Simulation summary

Ta<sub>4</sub>MoC<sub>4</sub> (No. 87) by r2SCAN, with the LDA for the positron -> bulk positron lifetime 126 ps